Crystal, Symmetry, System, Functional, Remark, "Equilibrium activation energy of diffusion by V vacancies, from its most stable site (V-rich) [eV]", "Equilibrium activation energy of diffusion by V vacancies, from its most stable site (N-rich) [eV]"
V2N, P-31m, "Os dissolved, rich limits from the elemental reference phases or the onset of spontaneous vacancy formation, neglecting secondary compound phases", r²SCAN, this method missed its lab check, 5.17, 3.53